Calculated properties

polar orthorhombic (Pca21) HfO2 with Ca on 3.12% of the cation sites and W on 3.12% of the cation sites, fully relaxed, single Hf30CaWO64 SQS by r²SCAN+rVV10 -> effective CN of Ca 6.8, mean Ca bond length 2.291 Å, effective CN of Hf 6.7, mean Hf bond length 2.129 Å, effective CN of W 6.3, mean W bond length 1.974 Å
layered hexagonal Al0.67Sc0.33N alloyed with Ca and Hf (4.17% and 4.17% of the cation sublattice, respectively), flat layers imposed, fully relaxed, single Al28Sc16Hf2Ca2N48 SQS by r²SCAN+rVV10 -> effective CN of Ca 4.9, mean Ca bond length 2.267 Å, effective CN of N 4.5, mean N bond length 2.035 Å